Calculated properties

an adatom of F on free-standing monolayer PdS2 (pentagonal)
functional: hybrid DFT (HSE06)
remark: a hybrid suits the metal reservoir poorly; not checked against measurements
formation energy when neutral (from F2 gas): -0.75 eV

interstitial W inside the layer in free-standing monolayer WSe2 (2H) under 2% biaxial tension
functional: rev-vdW-DF2
remark: the same atoms are lower as another defect; not checked against measurements
formation energy when neutral (from bcc W): 4.37 eV
formation energy when neutral (W-rich): 4.37 eV
formation energy when neutral (Se-rich): 5.82 eV

interstitial Ni inside the layer in free-standing monolayer 2H-MoTe2
functional: hybrid DFT (HSE06)
remark: a hybrid suits the metal reservoir poorly; not checked against measurements
formation energy when neutral (from fcc Ni): 0.91 eV

Se-substitutional C in freestanding ML 2H-MoSe2
functional: r2SCAN+rVV10
remark: not checked against measurements
formation energy when neutral (from graphite and solid Se): 3.30 eV

N on S's site beside N on S's site in the same plane in free-standing monolayer 2H-MoS2
functional: rev-vdW-DF2
remark: a lower bound, as the guest's own compounds aren't counted; not checked against measurements
formation energy when neutral (Mo-rich, with N from N2 gas): 0.72 eV
formation energy when neutral (S-rich, with N from N2 gas): 3.40 eV

isolated Pt adatom on a free-standing β-As monolayer
functional: hybrid DFT (HSE06)
remark: the same atoms are lower as another defect; depends on the cell's size; a hybrid suits the metal reservoir poorly; not checked against measurements
formation energy when neutral (from fcc Pt): 1.53 eV

Zr on N's site in free-standing monolayer ZrNCl (β)
functional: hybrid DFT (HSE06)
remark: depends on the cell's size; the same atoms are lower as another defect; not checked against measurements
formation energy when neutral (from hcp Zr and N2 gas): 8.16 eV

an adatom of Cs on free-standing monolayer 2H-WS2
functional: r2SCAN+rVV10
remark: depends on the cell's size; not checked against measurements
formation energy when neutral (from bcc Cs): -1.11 eV

an adatom of Ni on free-standing monolayer GaSe
functional: hybrid DFT (HSE06)
remark: the same atoms are lower as another defect; a hybrid suits the metal reservoir poorly; not checked against measurements
formation energy when neutral (from fcc Ni): 2.06 eV

Hf_S in free-standing monolayer 1T-HfS2
functional: hybrid DFT (HSE06)
remark: not checked against measurements
formation energy when neutral (from hcp Hf and α-S): 5.58 eV
formation energy when neutral (Hf-rich): 2.92 eV
formation energy when neutral (S-rich): 10.90 eV

vanadium-on-zirconium defect in a suspended monolayer of 1T-ZrSe2
functional: r2SCAN+rVV10
remark: depends on the cell's size; not checked against measurements
formation energy when neutral (from bcc V and hcp Zr): 2.78 eV

fluorine atom replacing selenium in a free-standing InSe monolayer
functional: hybrid DFT (HSE06)
remark: a lower bound, as the guest's own compounds aren't counted; not checked against measurements
formation energy when neutral (In-rich, with F from F2 gas): -2.20 eV
formation energy when neutral (Se-rich, with F from F2 gas): -0.91 eV

Sb_Se in free-standing monolayer 1T-PtSe2
functional: hybrid DFT (HSE06)
remark: a hybrid suits the metal reservoir poorly; not checked against measurements
formation energy when neutral (from solid Sb and solid Se): 1.19 eV

opposite-side S divacancy in free-standing 1T-phase monolayer PtS2
functional: rev-vdW-DF2
remark: not checked against measurements
formation energy when neutral (from α-S): 4.05 eV
formation energy when neutral (Pt-rich): 3.06 eV
formation energy when neutral (S-rich): 4.05 eV

adsorbed Hf atom (Hf_ad) on free-standing monolayer 1T-SnS2
functional: r2SCAN+rVV10
remark: depends on the cell's size; the same atoms are lower as another defect; not checked against measurements
formation energy when neutral (from hcp Hf): -0.10 eV

Ga adsorbed on free-standing single-layer GaS
functional: r2SCAN+rVV10
remark: not checked against measurements
formation energy when neutral (from solid Ga): 2.24 eV
formation energy when neutral (Ga-rich): 2.24 eV
formation energy when neutral (S-rich): 3.71 eV

adsorbed Au atom (Au_ad) on free-standing monolayer 1T-ZrS2
functional: r2SCAN+rVV10
remark: depends on the cell's size; not checked against measurements
formation energy when neutral (from fcc Au): 2.08 eV

Cd_Sn in free-standing monolayer 1T-SnSe2
functional: r2SCAN+rVV10
remark: not checked against measurements
formation energy when neutral (from hcp Cd and α-Sn): 1.42 eV

free-standing 2H-WTe2 monolayer with an W interstitial inside the layer
functional: r2SCAN+rVV10
remark: not checked against measurements
formation energy when neutral (from bcc W): 2.43 eV

vacancy of B beside a vacancy of N in free-standing monolayer h-BN
functional: hybrid DFT (HSE06)
remark: not checked against measurements
formation energy when neutral (from α-B and N2 gas): 11.81 eV
formation energy when neutral (B-rich): 9.14 eV
formation energy when neutral (N-rich): 9.14 eV

P on Sb's site in free-standing monolayer antimonene (buckled honeycomb)
functional: r2SCAN+rVV10
remark: not checked against measurements
formation energy when neutral (from black P and solid Sb): 0.20 eV
formation energy when neutral (with Sb from the monolayer itself and the rest from the elements): 0.39 eV

adatom of Se on the S face of free-standing Janus 2H-WSSe monolayer
functional: r2SCAN+rVV10
remark: not checked against measurements
formation energy when neutral (from solid Se): 1.33 eV

vacancy of S beside a vacancy of S across the layer in free-standing monolayer SnS (puckered)
functional: hybrid DFT (HSE06)
remark: not checked against measurements
formation energy when neutral (from α-S): 3.96 eV
formation energy when neutral (Sn-rich): 2.32 eV
formation energy when neutral (S-rich): 3.96 eV

adsorbed H atom (H_ad) on free-standing monolayer 1T-HfSe2
functional: r2SCAN+rVV10
remark: depends on the cell's size; not checked against measurements
formation energy when neutral (from H2 gas): 1.18 eV